Calculations on Sc2WAlC2 (P6_3/mmc) with r2SCAN yield a solar-weighted absorptance of a planar surface of 44 %, a −ε1/ε2 at 633 nm of 0.00, a reflectance R at λ = 633 nm of 49 %, a polarization contrast in reflectance at 633 nm of 3 points and a ratio of the second-largest to the largest principal plasma energy of 1.